Simulation summary

InAlAsSb (space group Cm), neutral Sb vacancy (site 4 of 4), 32-atom cell, chemical potentials of the pure elements
functional: AM05
remark: doubtful: it includes the strain energy of another functional's geometry
defect formation enthalpy ΔH_f: 2.17 eV

γ-PbGe4O9, neutral O vacancy (site 5 of 5), 28-atom cell, chemical potentials of the pure elements
functional: optB88-vdW
remark: doubtful: it includes the strain energy of another functional's geometry
defect formation enthalpy ΔH_f: 3.14 eV

Mo5Ag2 (space group I4/mmm), neutral Ag vacancy, 35-atom supercell, Ag-rich conditions
functional: PET-MAD-S 1.6 (machine-learned potential)
defect formation enthalpy ΔH_f: 1.26 eV

FeCo2S4 (space group I41/amd), neutral S vacancy, 28-atom cell, chemical potentials of the pure elements
functional: HSE06 hybrid DFT
remark: doubtful: it includes the strain energy of another functional's geometry
defect formation enthalpy ΔH_f: -7.73 eV

LaPd4Ag2 (space group I4/mmm), neutral Ag-on-Pd antisite, 28-atom cell, from the pure elements
functional: r2SCAN meta-GGA
defect formation enthalpy ΔH_f: 0.33 eV

Y2GaSi2 (space group P4/mbm), neutral Y vacancy, 30-atom cell, chemical potentials of the pure elements
functional: PET-OMat-S (machine-learned potential)
defect formation enthalpy ΔH_f: 3.40 eV

Hf2RhAl3 (space group R-3m), neutral Al vacancy, 24-atom cell, chemical potentials of the pure elements
functional: DFT-LDA
remark: doubtful: it includes the strain energy of another functional's geometry
defect formation enthalpy ΔH_f: 2.93 eV

Ti4N2PSb (space group P-6m2), neutral Ti-on-Sb antisite, 32-atom cell, from the pure elements
functional: TM
remark: doubtful: it includes the strain energy of another functional's geometry
defect formation enthalpy ΔH_f: 0.87 eV

In3Al5P8 (space group R3m), neutral P vacancy (site 3 of 8), 48-atom cell, chemical potentials of the pure elements
functional: DFT (PBEsol)
defect formation enthalpy ΔH_f: 2.40 eV

Sn2Ge6Se7Te (space group Pm), neutral Se vacancy (site 4 of 7), 32-atom cell, chemical potentials of the pure elements
functional: rVV10
defect formation enthalpy ΔH_f: 2.29 eV

SrAuZn3 (space group I4mm), neutral interstitial B atom, 25-atom cell, chemical potentials of the pure elements
functional: HSE06 hybrid DFT
remark: doubtful: it includes the strain energy of another functional's geometry
defect formation enthalpy ΔH_f: 1.81 eV

In5GaSe4S2 (space group P3m1), neutral In vacancy (site 3 of 5), 36-atom cell, chemical potentials of the pure elements
functional: DFT-LDA
remark: doubtful: it includes the strain energy of another functional's geometry
defect formation enthalpy ΔH_f: 2.58 eV

Ti5Ir3 (space group P63/mcm), neutral interstitial H atom, 32-atom cell, chemical potentials of the pure elements
functional: MACE-MPA-0 (machine-learned potential)
defect formation enthalpy ΔH_f: -0.75 eV

MgCu2SnTe4 (space group P-42m), neutral Te on the Sn site, 32-atom cell, chemical potentials of the pure elements
functional: SevenNet-0 (machine-learned potential)
defect formation enthalpy ΔH_f: 0.83 eV

SrClBr (space group P4/nmm), neutral Br interstitial, 24-atom cell, chemical potentials of the pure elements
functional: HSE06 hybrid DFT
remark: doubtful: it includes the strain energy of another functional's geometry
defect formation enthalpy ΔH_f: 2.03 eV

Zr3Pd12In (space group P4/mmm), neutral Zr vacancy (site 2 of 2), 32-atom cell, from the pure elements
functional: PET-MAD-S 1.6 (machine-learned potential)
defect formation enthalpy ΔH_f: 4.14 eV